Calculated properties

GaMoNi (Imma) by r2SCAN+rVV10 -> volume 12.8 Å³/atom